crystal & symmetry & case & functional & result \\
\hline
Ca$_{5}$Au$_{3}$ intermetallic & I4/mcm, tetragonal & (110) surface plane, top layer a half layer of Ca$_{4}$Au$_{2}$, then Au & r2SCAN meta-GGA & outward shift δz of outer Ca atoms with respect to mid-slab -0.31 Å; outward shift δz of outer Au atoms with respect to mid-slab -0.29 Å \\
barium calcium palladium oxide Ba$_{2}$CaPd$_{3}$O$_{6}$ & Fmmm, orthorhombic & (001) surface plane, top layer a half layer of Ba, then 2 O & r2SCAN meta-GGA & outward shift δz of outer Ba atoms with respect to mid-slab -0.33 Å \\
FeNi4 & I4/m & (110) surface, ending in Ni over Ni and Fe & r2SCAN meta-GGA & outward shift δz of outer Ni atoms with respect to mid-slab -0.13 Å \\
GeNRhSr(101) slab & P4/nmm, tetragonal & top layer Sr, then Rh & r2SCAN meta-GGA & outward shift δz of outer Sr atoms with respect to mid-slab -0.39 Å \\
gadolinium iron silicide GdFe$_{2}$Si$_{2}$ & I4/mmm, tetragonal & (101) surface plane, top layer a half layer of Gd, then Fe & r2SCAN meta-GGA & outward shift δz of outer Gd atoms with respect to mid-slab -0.25 Å \\
CsTbSiS4 (011) surface & P212121 & terminated by S (out of 3 S), with a half-occupied layer of Tb, S, Si, 2 S (out of 3 S) and Cs beneath & r²SCAN+rVV10 & outward shift δz of outer S atoms with respect to mid-slab -0.11 Å \\
lutetium aluminum oxide LuAlO$_{3}$ & Imma, orthorhombic & (121) surface plane, top layer 2 O, then O & r2SCAN meta-GGA & outward shift δz of outer O atoms with respect to mid-slab -0.11 Å \\
rubidium gadolinium copper selenide RbGd$_{2}$CuSe$_{4}$ & Cmcm, orthorhombic & (001) surface plane, top layer a half layer of RbCuSe, then Se & r²SCAN+rVV10 & outward shift δz of outer Cu atoms with respect to mid-slab -0.32 Å; outward shift δz of outer Se atoms with respect to mid-slab 0.11 Å; outward shift δz of outer Rb atoms with respect to mid-slab -0.24 Å \\
BiCsGeS$_{4}$(001) slab & P2$_{1}$/c, monoclinic & top layer Cs, then S & r²SCAN+rVV10 & outward shift δz of outer Cs atoms with respect to mid-slab -0.18 Å \\
Cs$_{3}$S$_{3}$Sb(210) slab & P2$_{1}$3, cubic & top layer Cs, then 2 S & r²SCAN+rVV10 & outward shift δz of outer Cs atoms with respect to mid-slab 0.26 Å \\
half-Heusler MnNiSb(110) slab & F$\bar{4}$3m, cubic & top layer MnNiSb, then MnNiSb & r2SCAN meta-GGA & outward shift δz of outer Mn atoms with respect to mid-slab -0.08 Å; outward shift δz of outer Ni atoms with respect to mid-slab -0.14 Å; outward shift δz of outer Sb atoms with respect to mid-slab 0.10 Å \\
magnesium zinc fluoride MgZn$_{2}$F$_{6}$ & P4$_{2}$/mnm, tetragonal & (100) surface plane, top layer 3 F, then MgZn$_{2}$ & r2SCAN meta-GGA & outward shift δz of outer F atoms with respect to mid-slab 0.07 Å \\
C$_{2}$H$_{4}$O$_{6}$P$_{2}$Sn$_{2}$(001) slab & P2$_{1}$/c, monoclinic & top layer Sn, then O, HO, H, P, C, O and Sn & r²SCAN+rVV10 & outward shift δz of outer Sn atoms with respect to mid-slab -0.38 Å \\
silver gallium oxide AgGaO$_{2}$ & Pna2$_{1}$, orthorhombic & (100) surface plane, top layer O, then Ga, AgO and AgGaO & r2SCAN meta-GGA & outward shift δz of outer O atoms with respect to mid-slab 0.06 Å \\
yttrium iridium silver carbide Y$_{2}$IrAgC & P4/mmm, tetragonal & (001) surface plane, top layer a half layer of IrAg, then Y$_{2}$C & r2SCAN meta-GGA & outward shift δz of outer Ir atoms with respect to mid-slab -0.26 Å; outward shift δz of outer Ag atoms with respect to mid-slab -0.07 Å \\
DyIr2B2 (111) surface & Fddd & Dy-terminated, with B beneath & r2SCAN meta-GGA & outward shift δz of outer Dy atoms with respect to mid-slab -0.27 Å \\